With optB88-vdW, we obtain for Hf2Mo (I4/mmm) (remark: doubtful: it includes the strain energy of another functional's geometry) a formation energy of 0.0 eV per atom.

With optPBE-vdW, we obtain for B2Al3N3P2 (R3m) a formation energy of -0.6 eV per atom.

With PBEsol, we obtain for Sc3MoRu2 (P4/mmm, #123) a formation energy of -0.2 eV per atom.

Calculations on Ca2MoInN (P4/mmm, #123) with PBEsol yield a formation energy of -0.4 eV per atom.

With LDA, we obtain for Pd8Ga (I4/mmm, #139) (remark: doubtful: it includes the strain energy of another functional's geometry) a formation energy of -0.2 eV per atom.

With r²SCAN, we obtain for PtAu2Zn (P4/mmm) a formation energy of -0.3 eV per atom.

Calculations on ScZrAuZn (P4mm, #99) with PBEsol yield a formation energy of -0.5 eV per atom.

Calculations on CsAu2Cl2I (P21/m) with AM05 (remark: doubtful: it includes the strain energy of another functional's geometry) yield a formation energy of -0.6 eV per atom.

Calculations on Sc3NiCu2 (P4/mmm, #123) with optB88-vdW yield a formation energy of -0.4 eV per atom.

With PBEsol, we obtain for ZrTa3C4 (Pm-3m) a formation energy of -0.8 eV per atom.

With PBEsol, we obtain for Ca2LaRuO6 (P-1) (remark: not the ground state) a formation energy of -2.4 eV per atom.

Calculations on In3AlP4 (P-4m2) with r2SCAN+D4+SOC yield a formation energy of -0.4 eV per atom.

Calculations on Cd3STe2 (Imm2, #44) with LDA (remark: doubtful: it includes the strain energy of another functional's geometry) yield a formation energy of -0.4 eV per atom.

With PBEsol, we obtain for CdPd5As (P4/mmm) a formation energy of -0.4 eV per atom.

Calculations on MgPtIn (I4mm) with r2SCAN+rVV10 (remark: doubtful: it includes the strain energy of another functional's geometry) yield a formation energy of -0.6 eV per atom.

With r²SCAN, we obtain for NiZnSi (P42/mmc) a formation energy of -0.2 eV per atom.

Calculations on Ti3Ir (Fm-3m, #225) with LDA yield a formation energy of -0.6 eV per atom.

With r2SCAN+D3(BJ)-ATM, we obtain for CaPdAlGe (R3m, #160) a formation energy of -0.7 eV per atom.

Calculations on SnPbGeCSi8 (P1, #1) with TM (remark: doubtful: it includes the strain energy of another functional's geometry) yield a formation energy of 0.2 eV per atom.

With MACE-MPA-0 (machine-learned potential), we obtain for Hf2ZrNbN4 (P3m1, #156) a formation energy of -1.6 eV per atom.

Calculations on Cu5In (C2/m, #12) with PET-MAD-S 1.6 (machine-learned potential) yield a formation energy of 0.0 eV per atom.

With r²SCAN, we obtain for Sr3Ti2GeO9 (P-3m1) a formation energy of -3.1 eV per atom.

Calculations on HfInSe2 (R-3m, #166) with RPA@r2SCAN yield a formation energy of -1.0 eV per atom.

With r²SCAN, we obtain for Zn3Ga3Sb2AsS3 (Cm, #8) a formation energy of -0.6 eV per atom.